{"compound": "3C-SiC", "space_group": "F-43m", "system": "W on Si's site, charge +2, no free-carrier scattering, 1e20 defects/cm³", "method": "r2SCAN + T-matrix and Boltzmann transport", "remark": "this method missed its lab check on dopants that give free carriers; the defect's scattering is probably a little low", "average phonon-defect scattering rate at 2 THz [ns⁻¹]": 3.4, "average phonon-defect scattering rate at 3 THz [ns⁻¹]": 43, "average phonon-defect scattering rate at 4 THz [ns⁻¹]": 680, "average phonon-defect scattering rate at 6 THz [ns⁻¹]": 150, "average phonon-defect scattering rate at 8 THz [ns⁻¹]": 96, "average phonon-defect scattering rate at 12 THz [ns⁻¹]": 96}
{"compound": "rhombohedral ZnInGaO4", "space_group": "R3m, No. 160", "system": "yttrium atom occupying an indium lattice site (YIn), ordered structure, neutral charge state, defect concentration 1×10²⁰ cm⁻³", "method": "HSE06 (partly with r2SCAN force constants) + T-matrix and Boltzmann transport", "remark": "the same calculation in r2SCAN missed its lab check; the real, disordered material conducts heat much less well", "average phonon-defect scattering rate at 0.5 THz [ns⁻¹]": 0.0023, "average phonon-defect scattering rate at 1 THz [ns⁻¹]": 0.035, "average phonon-defect scattering rate at 1.5 THz [ns⁻¹]": 0.17, "average phonon-defect scattering rate at 2 THz [ns⁻¹]": 0.50, "average phonon-defect scattering rate at 3 THz [ns⁻¹]": 15, "average phonon-defect scattering rate at 4 THz [ns⁻¹]": 5.2}